AlSb, Al-site Ta / r²SCAN+rVV10 / distance from the Ta atom to its nearest neighbour, Sb (charge +2): 2.70 Å / displacement of the Ta atom from the lattice site (charge +2): 0.10 Å / distance from the Ta atom to its nearest neighbour, Sb (charge +1): 2.72 Å / displacement of the Ta atom from the lattice site (charge +1): 0.10 Å / distance from the Ta atom to its nearest neighbour, Sb (charge 0): 2.73 Å / displacement of the Ta atom from the lattice site (charge 0): 0.05 Å